r²SCAN predicts that Al₅Zn₃La₂ in P4̄m2 has a volume of 20 Å³/atom.